Simulation summary

bare Ru(0001), surface Ru atom (bonded to H and 9 Ru, and to C of the adsorbate; level with the adsorbate-free surface's top heavy atom; one of 3 alike) beside reacted (benzene)(1,3-cyclohexadiene)ruthenium (split into C12H13Ru (on Ru) and H (on Ru)), coverage 0.99 per nm²
functional: r2SCAN ΔSCF on r2SCAN+rVV10 geometries
remark: its lab check passed, but had no case like this; other products may be lower
Ru 3d5/2 core-level binding energy (CLBE, Fermi-level reference, aligned to one measured peak): 279.76 eV
Ru 3d5/2 chemical shift referenced to the substrate's own Ru 3d5/2 line: -0.24 eV
initial-state contribution to the Ru 3d5/2 core-level shift relative to the substrate peak: -0.21 eV
ΔBE_final(Ru 3d5/2) vs. substrate peak: -0.03 eV